DFT results

When gaseous SiCpH3 (name: (cyclopentadienyl)silane) is calculated with CCSD(T)//ωB97X-D3(BJ) (remark: not checked against measurements), the vertical ionization energy is 8.68 eV and the adiabatic ionization energy is 8.33 eV.
When gaseous GeCl (name: chlorogermylidyne radical) is calculated with PBE0-D3(BJ)//ωB97X-D3(BJ) (remark: not checked against measurements), the vertical ionization energy is 7.53 eV, the adiabatic ionization energy is 7.42 eV, the vertical electron affinity is 1.17 eV, the adiabatic electron affinity is 1.33 eV and the anion vertical detachment energy is 1.47 eV.
We ran B2GP-PLYP-D3(BJ)//ωB97X-D3(BJ) on gaseous MoO2Cl(OtBu) (name: (tert-butoxo)chlorodioxomolybdenum) (remark: not checked against measurements; spin-contaminated) and found that its vertical ionization energy is 11.24 eV.
We ran ωB97M-V//ωB97X-D3(BJ) on gaseous AlF3(NCMe) (name: (acetonitrile)trifluoroaluminium) (remark: not checked against measurements; unsure, as CCSD(T) disagrees) and found that its vertical ionization energy is 12.93 eV and its adiabatic ionization energy is 12.00 eV.
We ran ωB97M-V//ωB97X-D3(BJ) on gaseous CuMe2 (name: dimethylcopper) (remark: not checked against measurements; spin-contaminated) and found that its vertical ionization energy is 8.52 eV.
We ran CCSD(T)//ωB97X-D3(BJ) on gaseous Mo(O)Me (name: methyloxomolybdenum) (remark: not checked against measurements) and found that its vertical ionization energy is 7.70 eV, its adiabatic ionization energy is 7.52 eV and its vertical electron affinity is 1.08 eV.
When gaseous Nb(NtBu)(OH) (name: (tert-butylimido)(hydroxo)niobium) is calculated with r2SCAN-D4//ωB97X-D3(BJ) (remark: not checked against measurements; a ground state's spin is unsure), the vertical ionization energy is 6.48 eV, the adiabatic ionization energy is 6.22 eV, the vertical electron affinity is 0.58 eV, the adiabatic electron affinity is 0.86 eV and the anion vertical detachment energy is 1.13 eV.
We ran B2GP-PLYP-D3(BJ)//ωB97X-D3(BJ) on gaseous CF2I2 (name: difluorodiiodomethane) and found that its vertical ionization energy is 9.56 eV.
We ran ωB97M-V//ωB97X-D3(BJ) on gaseous Sn(tBu) (name: (tert-butyl)tin) (remark: not checked against measurements) and found that its vertical ionization energy is 6.56 eV, its adiabatic ionization energy is 6.48 eV, its vertical electron affinity is 0.89 eV, its adiabatic electron affinity is 1.00 eV and its anion vertical detachment energy is 1.02 eV.
We ran r2SCAN-D4//ωB97X-D3(BJ) on gaseous GeHCl (name: chlorogermylene) (remark: this method's mean absolute error is over its lab check's limit) and found that its vertical ionization energy is 9.47 eV.
When gaseous Zr(vinyl)4 (name: tetravinylzirconium) is calculated with r2SCAN-D4//ωB97X-D3(BJ) (remark: not checked against measurements), the vertical ionization energy is 8.25 eV, the adiabatic ionization energy (the cation is rearranged) is 5.01 eV, the adiabatic electron affinity is 0.75 eV and the anion vertical detachment energy is 1.11 eV.
We ran ωB97M-V//ωB97X-D3(BJ) on gaseous Ru(CO)3 (name: tricarbonylruthenium) (remark: not checked against measurements) and found that its vertical ionization energy is 7.92 eV, its vertical electron affinity is 1.33 eV, its adiabatic electron affinity is 1.58 eV and its anion vertical detachment energy is 1.97 eV.
We ran PBE0-D3(BJ)//ωB97X-D3(BJ) on gaseous Te(SiH3)2 (name: bis(silyl)tellurium) (remark: not checked against measurements) and found that its vertical ionization energy is 8.44 eV, its adiabatic ionization energy is 8.17 eV, its adiabatic electron affinity is 0.36 eV and its anion vertical detachment energy is 1.78 eV.
When gaseous Ti(OH)3 (name: trihydroxotitanium) is calculated with CCSD(T)//ωB97X-D3(BJ) (remark: not checked against measurements), the vertical ionization energy is 7.61 eV, the adiabatic ionization energy is 7.37 eV, the adiabatic electron affinity is 0.30 eV and the anion vertical detachment energy is 1.06 eV.
When gaseous Rh(CO)(PF3) (name: carbonyl(trifluorophosphine)rhodium) is calculated with PBE0-D3(BJ)//ωB97X-D3(BJ) (remark: not checked against measurements), the vertical ionization energy is 8.22 eV, the adiabatic ionization energy is 7.65 eV, the vertical electron affinity is 1.49 eV, the adiabatic electron affinity is 2.21 eV and the anion vertical detachment energy is 2.78 eV.
We ran B2GP-PLYP-D3(BJ)//ωB97X-D3(BJ) on gaseous FNO (name: nitrosyl fluoride) (remark: not checked against measurements) and found that its vertical ionization energy is 13.19 eV, its adiabatic ionization energy (the cation is in loosely held pieces) is 11.73 eV, its vertical electron affinity is 0.30 eV, its adiabatic electron affinity (the anion is much stretched) is 1.33 eV and its anion vertical detachment energy (the anion is much stretched) is 2.14 eV.
When gaseous Nb(NtBu)Br (name: bromo(tert-butylimido)niobium) is calculated with B2GP-PLYP-D3(BJ)//ωB97X-D3(BJ) (remark: not checked against measurements), the vertical ionization energy is 6.86 eV, the adiabatic ionization energy is 6.63 eV, the vertical electron affinity is 0.97 eV, the adiabatic electron affinity is 1.37 eV and the anion vertical detachment energy is 1.70 eV.
When gaseous Sn(OMe)3 (name: trimethoxotin) is calculated with r2SCAN-D4//ωB97X-D3(BJ) (remark: not checked against measurements), the vertical ionization energy is 8.15 eV, the adiabatic ionization energy is 7.70 eV, the vertical electron affinity is 2.09 eV, the adiabatic electron affinity is 2.91 eV and the anion vertical detachment energy is 3.35 eV.
When gaseous Si(OMe)3(OPh) (name: trimethoxy(phenoxy)silane) is calculated with r2SCAN-D4//ωB97X-D3(BJ) (remark: not checked against measurements), the vertical ionization energy is 8.20 eV and the adiabatic ionization energy is 7.76 eV.
When gaseous SbH2Br (name: bromodihydridoantimony) is calculated with PBE0-D3(BJ)//ωB97X-D3(BJ) (remark: not checked against measurements), the vertical ionization energy is 9.56 eV, the adiabatic ionization energy (the cation is rearranged) is 9.10 eV, the vertical electron affinity is 0.31 eV, the adiabatic electron affinity is 1.15 eV and the anion vertical detachment energy is 2.04 eV.
We ran CCSD(T)//ωB97X-D3(BJ) on gaseous SbI2 (name: antimony diiodide) (remark: not checked against measurements) and found that its vertical ionization energy is 7.67 eV and its adiabatic ionization energy is 7.75 eV.
When gaseous GaMe2(Me-amd) (name: (N,N'-dimethylacetamidinato)dimethylgallium) is calculated with r2SCAN-D4//ωB97X-D3(BJ) (remark: not checked against measurements), the vertical ionization energy is 7.48 eV and the adiabatic ionization energy is 7.18 eV.
We ran B2GP-PLYP-D3(BJ)//ωB97X-D3(BJ) on gaseous BH2 (name: boron dihydride) (remark: not checked against measurements) and found that its vertical ionization energy is 9.02 eV and its vertical electron affinity is 0.12 eV.
We ran PBE0-D3(BJ)//ωB97X-D3(BJ) on gaseous c-C4H8 (name: cyclobutane) and found that its vertical ionization energy is 10.74 eV and its adiabatic ionization energy is 9.48 eV.
We ran B2GP-PLYP-D3(BJ)//ωB97X-D3(BJ) on gaseous RhMe2 (name: dimethylrhodium) (remark: not checked against measurements) and found that its vertical ionization energy is 8.07 eV, its vertical electron affinity is 1.01 eV, its adiabatic electron affinity is 1.08 eV and its anion vertical detachment energy is 1.06 eV.
We ran PBE0-D3(BJ)//ωB97X-D3(BJ) on gaseous TiCl2(NMe2) (name: dichloro(dimethylamido)titanium) (remark: not checked against measurements) and found that its vertical ionization energy is 7.77 eV, its adiabatic ionization energy is 7.61 eV, its vertical electron affinity is 0.78 eV, its adiabatic electron affinity is 1.15 eV and its anion vertical detachment energy is 1.53 eV.
We ran PBE0-D3(BJ)//ωB97X-D3(BJ) on gaseous SiH3(SMe) (name: (methanethiolato)silane) (remark: not checked against measurements) and found that its vertical ionization energy is 9.09 eV and its adiabatic ionization energy is 8.82 eV.
We ran ωB97M-V//ωB97X-D3(BJ) on gaseous TeO2 (name: tellurium dioxide) (remark: not checked against measurements) and found that its vertical ionization energy is 11.02 eV, its adiabatic ionization energy is 10.71 eV, its vertical electron affinity is 2.12 eV and its anion vertical detachment energy is 2.41 eV.
When gaseous MnBr(CO)2 (name: bromodicarbonylmanganese) is calculated with ωB97M-V//ωB97X-D3(BJ) (remark: not checked against measurements), the vertical ionization energy is 7.48 eV and the adiabatic ionization energy is 6.92 eV.
We ran CCSD(T)//ωB97X-D3(BJ) on gaseous SbH2I (name: dihydridoiodoantimony) (remark: not checked against measurements) and found that its vertical ionization energy is 9.12 eV, its adiabatic ionization energy is 9.05 eV and its adiabatic electron affinity is 1.29 eV.